crystal, case, method, remark, result
clean Cu2O(111), "C atom (bonded to H and 2 O) of intact adsorbed HCOOH, surface coverage 0.81 nm⁻²", r2SCAN ΔSCF on r2SCAN+rVV10 geometries, "not checked against measurements; another termination may be more stable; the surface is metastable, as it has a lower form; partly dissociated, with a bond stretched by over 18%; includes a rearrangement of the slab; less sure, as electrons probably drifted into a level that the hole pulls down", C 1s binding energy shift vs. gaseous HCOOH (reference C bonded to H and 2 O) -2.68 eV; ΔEFS(C 1s) relative to C bonded to H and 2 O in gaseous HCOOH -3.43 eV
α-cristobalite SiO2 (101) with silanol number αOH = 4.9 nm⁻² (single silanols), "C atom (in C7H12HfNO2; bonded to H, 2 C and Hf; one of 5 alike) of the adsorbed product of the step O-Hf(C5H5)(NMe2)2* + H2O2 → O-Hf(C5H5)(NMe2)(OOH)* + HNMe2 (earlier: HfCp(NMe2)3 binds at O-H and loses NMe2 as HNMe2), surface coverage 0.61 nm⁻²", PBEsol ΔSCF on r2SCAN+rVV10 geometries, not checked against measurements; the product may have lower forms, "C 1s XPS chemical shift vs. C bonded to H, 2 C and Hf in the free HfCp(NMe2)3 molecule 0.03 eV"
clean MgO(100), "C atom (in a molecule with no bond to the surface; bonded to 2 H and 2 C; one of 2 alike) of intact adsorbed Ru(EtCp)2, surface coverage 0.71 nm⁻²", PBEsol ΔSCF on r2SCAN+rVV10 geometries, not checked against measurements, core-level C 1s binding-energy shift (relative to C bonded to 2 H and 2 C in gaseous Ru(EtCp)2) -0.62 eV
"hydroxylated monoclinic ZrO2(-111), with 4.5 bridging OH per nm²", "C atom (bonded to 3 H and C; one of 2 alike) of intact adsorbed acetylacetone (enol), coverage 0.75 per nm²", HSE06 ΔSCF on r2SCAN+rVV10 geometries, "not checked against measurements; at best metastable, as a reacted form is lower; a bond of the surface opens", "C 1s BE shift relative to the free Hacac molecule (C bonded to 3 H and C), 2-atom average -1.30 eV"
unpassivated germanium (100) in the p(2×2) tilted-dimer structure, "C atom (bonded to O, and to Ge of the surface) of intact adsorbed CO, surface coverage 0.78 nm⁻²", HSE06 ΔSCF on r2SCAN+rVV10 geometries, "not checked against measurements; less sure, as electrons probably drifted into a level that the hole pulls down", ΔBE(C 1s) vs. C bonded to O in CO(g) -4.52 eV
"hydroxylated β-Ga2O3(010), with 5.8 terminal OH and 5.8 bridging OH per nm²", "C atom (in C4H10GaO3; bonded to 3 H and C) of the adsorbed product of the step O-GaEt2* + O3 → O-GaEt(CH2CH2-OOOH)* (earlier: GaEt3 binds at O-H and loses Et as C2H6), coverage 0.73 per nm²", r2SCAN ΔSCF on r2SCAN+rVV10 geometries, not checked against measurements; the product may have lower forms, "BE(C 1s) − BE(C 1s of C bonded to 3 H and C in gaseous GaEt3) -0.73 eV; initial-state part of the C 1s shift (relative to C bonded to 3 H and C in gaseous GaEt3) 0.33 eV; C 1s CLS, final-state part, vs. C bonded to 3 H and C in GaEt3(g) -1.06 eV"
adsorbate-free Pt(111), "C atom (in CH3; bonded to 3 H, and to Pt of the surface; one of 3 alike) of the adsorbed product of the step AlMe2* → AlMe* + Me* (earlier: AlMe3 monomer dissociates at its bond to Me), surface coverage 0.94 nm⁻²", r2SCAN ΔSCF on r2SCAN+rVV10 geometries, "not checked against measurements; one Me had left the Al atom beforehand, which the equation doesn't show; the program warned about the relaxation's electronic state; the product may have lower forms", "C 1s CLS (reference: C bonded to 3 H and Al in TMAl gas, WF of the adsorbate-free surface added) -0.80 eV; initial-state part of the C 1s shift (relative to C bonded to 3 H and Al in gaseous AlMe3, after adding the adsorbate-free surface's work function) 2.13 eV; final-state (screening) part of the C 1s shift (relative to C bonded to 3 H and Al in gaseous AlMe3, after adding the adsorbate-free surface's work function) -2.93 eV"
bare W(110), "C atom (in C4H10O2P; bonded to 2 H and 2 C; one of 2 alike) of reacted BuPO3H2 (split into C4H10O2P (on W) and OH (on W)), coverage 0.67 per nm²", RPBE ΔSCF on r2SCAN+rVV10 geometries, not checked against measurements; other products may be lower, "core-level C 1s binding-energy shift (relative to C bonded to 2 H and 2 C in gaseous BuPO3H2, a mean over 2 such atoms, after adding the adsorbate-free surface's work function) -1.43 eV"